tetragonal AlGaZnSiN4 (I-4, No. 82), temperature: 600, bands: hse06, doping: 21 | Boltzmann transport at a constant relaxation time (r2SCAN's bands fitted to HSE06's, with spin-orbit coupling) | peak power factor with holes at 600 K for 10 fs 37.9 μW/(cm K²) | peak power factor with holes at 600 K for 10 fs along the best axis 49.8 μW/(cm K²) | ratio of the best axis's peak power factor with holes at 600 K to the worst axis's at that doping 2.5
cubic AgCs4Cl3 (Pm-3m, No. 221), temperature: 600, bands: hse06, doping: 21 | Boltzmann transport at a constant relaxation time (r2SCAN's bands fitted to HSE06's, with spin-orbit coupling) | peak power factor with holes at 600 K for 10 fs 6.8 μW/(cm K²) | peak power factor with holes at 600 K for 10 fs along the best axis 6.8 μW/(cm K²) | ratio of the best axis's peak power factor with holes at 600 K to the worst axis's at that doping 1.0
hexagonal arsenic(III) sulfide (P63, No. 173), temperature: 600, bands: hse06, doping: 21 | Boltzmann transport at a constant relaxation time (r2SCAN's bands fitted to HSE06's, with spin-orbit coupling) | peak power factor with holes at 600 K for 10 fs 7.1 μW/(cm K²) | peak power factor with holes at 600 K for 10 fs along the best axis 9.9 μW/(cm K²) | ratio of the best axis's peak power factor with holes at 600 K to the worst axis's at that doping 1.8
cubic nickel diphosphide, temperature: 600, bands: hse06, doping: 21 | Boltzmann transport at a constant relaxation time (r2SCAN's bands fitted to HSE06's, with spin-orbit coupling) | peak power factor with holes at 600 K for 10 fs 87.4 μW/(cm K²) | peak power factor with holes at 600 K for 10 fs along the best axis 87.4 μW/(cm K²) | ratio of the best axis's peak power factor with holes at 600 K to the worst axis's at that doping 1.0
tetragonal CdCu2SiS4 (P-42m, No. 111), temperature: 600, bands: hse06, doping: 21 | Boltzmann transport at a constant relaxation time (r2SCAN's bands fitted to HSE06's, with spin-orbit coupling) | peak power factor with holes at 600 K for 10 fs 20.8 μW/(cm K²) | peak power factor with holes at 600 K for 10 fs along the best axis 22.3 μW/(cm K²) | ratio of the best axis's peak power factor with holes at 600 K to the worst axis's at that doping 1.2